Simulation summary

crystal  symmetry  theory  cell volume per atom [Å³ per atom]
NaCsNbSe2  P3m1  PET-OMat-S (machine-learned potential)  29.5